Calculated properties

β-Si3N4(0001) (6.0 NH2/nm², 6.0 NH/nm²), N atom (in C7H13N2Zr; bonded to 2 H and Zr; donating an H bond to N) of the adsorbed product of the step N-Zr(C5H5)(NMe2)2* + NH3 → N-Zr(C5H5)(NH2)(NMe2)* + HNMe2 (earlier: ZrCp(NMe2)3 binds at N-H and loses NMe2 as HNMe2), coverage 0.67 per nm² | r²SCAN on r²SCAN+rVV10 geometries (remark: the product may have lower forms) | ground-state QTAIM charge of N -1.43 e | N Bader charge (core-hole state, incl. hole charge) -1.30 e | extra electrons in the adsorbate's Bader volumes with the core hole relative to the ground state (overestimate of charge transfer) 0.18